At the hybrid DFT (HSE06) level, the ZrMo3C2N2(010) surface (No. 12) (7.4 Å thick film) shows an E_vac − E_F of 3.59 eV.
At the BEEF-vdW level, the MgPtIn(100) surface (No. 107) (5.2 Å thick film) shows an E_vac − E_F of 4.27 eV.
At the hybrid DFT (HSE06) level, a (11-20) film of LiYbPb (about 10 Å thick, with Ag for the outermost Li) (remark: doubtful: this k-mesh is coarse for a metal) shows an E_vac − E_F of 3.78 eV.
At the hybrid DFT (HSE06) level, the Ti4GaC2Se(11-20) surface (No. 187) (6.3 Å thick film) shows an E_vac − E_F of 3.58 eV.
According to DFT (LDA), the (100) surface of Ru5Ir4 (I4/mmm) (4.0 Å film) has an E_vac − E_F of 4.42 eV.
At the HISS level, the Ru3CuAl2(11-20) surface (No. 164) (4.2 Å thick film) shows an E_vac − E_F of 4.37 eV.
According to SCAN+rVV10, the Zr2RhAu6(010) surface (No. 12) (7.7 Å thick film) has an E_vac − E_F of 4.69 eV.
At the r²SCAN+SOC level, the ScHf2Zr4(0001) surface (No. 166) (17.9 Å thick film) shows an E_vac − E_F of 4.37 eV.
According to optB86b-vdW, the Sn2HgBi2(001) surface (No. 2) (11.5 Å thick film) has an E_vac − E_F of 4.23 eV.
According to DFT (PBEsol), the BaVSn2F8(110) surface (No. 2) (10.4 Å thick film) (remark: doubtful) has an E_vac − E_F of 3.56 eV.
According to hybrid DFT (HSE06), the L12 ZrPt3(111) surface (No. 221) (9.2 Å thick film) has an E_vac − E_F of 5.16 eV.
According to AM05, the TiHf2NbC4(11-20) surface (No. 160) (8.0 Å thick film) has an E_vac − E_F of 3.34 eV.
At the BEEF-vdW level, the (311) surface plane of platinum (Pt) (No. 225) (7.1 Å thick film) shows an E_vac − E_F of 5.84 eV. In experiments on Pt (fcc, Fm-3m), the work function is 5.32 eV.
According to DFT (r2SCAN), the (100) surface of Ba3Al2GeSi (Imm2) (10.7 Å film) has an E_vac − E_F of 2.92 eV.
According to DFT (PBEsol), the (010) surface of LaCrOSe2 (C2/m) (7.7 Å film) has an E_vac − E_F of 3.54 eV.
At the DFT (PBEsol) level, the (101) surface of Ti4Co5Cu (P4/mmm) (8.7 Å film) shows an E_vac − E_F of 3.85 eV.
At the r²SCAN+D3(BJ) level, the (10-10) surface of Y3Sb2S (P-3m1) (14.4 Å film) shows an E_vac − E_F of 3.36 eV.
At the mBEEF level, the LaNiAs2(100) surface (No. 129) (4.0 Å thick film) shows an E_vac − E_F of 4.42 eV.
At the hybrid DFT (HSE06) level, the Ta2Co3Sn(10-10) surface (No. 194) (12.9 Å thick film) shows an E_vac − E_F of 4.55 eV.
According to DFT (PBEsol), the MgLa2RhO6(010) surface (No. 14) (5.6 Å thick film) has an E_vac − E_F of 4.88 eV.
According to DFT (PBEsol), the PtPdCu2(110) surface (No. 225) (10.5 Å thick film) has an E_vac − E_F of 5.31 eV.
According to DFT (r2SCAN), the NbRh(010) surface (No. 11) (13.6 Å thick film) has an E_vac − E_F of 4.50 eV.
At the HSE12s level, the FePd2Zn(110) surface (No. 123) (3.9 Å thick film) shows an E_vac − E_F of 4.37 eV.
At the DFT (PBEsol) level, the Pd2NiAu(10-10) surface (No. 166) (4.8 Å thick film) shows an E_vac − E_F of 5.24 eV.